Compound, Symmetry, Case, Theory, Remark, Total magnetic moment per cell [μ_B]
MgVPd14, P4/mmm, "silver-on-palladium substitution (Ag_Pd) (site 1 of 5), 1 of 28 replaced", r²SCAN, doubtful, 2.046